| Crystal | Space group | Functional | Result |
|---|---|---|---|
| nickel titanium sulfide NiTiS2 | Pnma | HSE06 | calculated direct gap Eg^dir 0.50 eV; bandgap calculated with spin–orbit coupling (SOC) 0.31 eV; calculated Eg^dir (with SOC) 0.49 eV |
| Zn2Ga2Al3 intermetallic | C2/m | r2SCAN | Drude plasma energy ħΩ_p 10.52 eV; rms Fermi velocity ⟨v_F²⟩^(1/2) 14.2 ×10⁵ m/s; product of resistivity and mean free path 6.58 ×10⁻¹⁶ Ω m²; minimum plasma frequency 10.10 eV; largest intraband plasma frequency 11.24 eV; product of resistivity and electron mean free path along the most favourable axis 6.02 ×10⁻¹⁶ Ω m² |
| barium molybdenum oxide BaMoO3 | C2221 | r2SCAN+U | bulk-to-shear modulus ratio 2.06; longitudinal sound velocity 5.01 km s⁻¹; transverse elastic wave velocity vt 2.72 km s⁻¹; average sound velocity 3.03 km s⁻¹; θ_Debye 371 K; amorphous limit of the lattice thermal conductivity 0.98 W m-1 K-1 |
| sodium yttrium neptunium sulfide Na3Y3NpS8 | R-3m | r2SCAN | average electron effective mass 4.30 mₑ |
| GeLiO5U | C2/c | r2SCAN+U | formation energy from the elements -2.7 eV/atom |
| Fr2NbI2Br4 | I4/mmm | r2SCAN+rVV10 | magnetisation μ0M 0.034 T |
| Fe2La2NP2 | C2/m | r2SCAN + spin-orbit coupling | MCA constant 0.97 MJ/m³; magnetic anisotropy ΔE 0.37 meV per magnetic atom |
| AsBr3Tl | C2/m | r2SCAN+rVV10 | calculated Eg^dir (with SOC) 2.22 eV |
| Cs4CmO4 | C2/m | r2SCAN+rVV10 | E(VB) − E(VB−1) in the spin channel of the valence-band maximum 0.25 eV |
| SrY3Zn4 intermetallic | P4/mmm | r2SCAN | second-order elastic constant C11 103 GPa; second-order elastic constant C12 19.4 GPa; second-order elastic constant C13 39.6 GPa; second-order elastic constant C33 82.9 GPa; second-order elastic constant C44 37.3 GPa; second-order elastic constant C66 22.6 GPa |
| V5MnFe6 intermetallic | Cmmm | r2SCAN | magnetisation μ0M 0.64 T; spin polarisation at the Fermi level 13 % |
| scandium nickel silicide Sc3NiSi2 | Pnma | r2SCAN | interband ε2 at 0.5 eV 49; interband ε2 at 0.75 eV 36; interband ε2 at 1 eV 35; interband ε2 at 1.25 eV 28; interband ε2 at 1.5 eV 22; interband ε2 at 2 eV 15 |